With PET-OMat-S (machine-learned potential), we obtain for LaMg$_4$Sr$_3$ in P4/mmm (remark: without LO-TO splitting) a maximum zone-center phonon frequency (no LO-TO splitting) of 173 cm-1.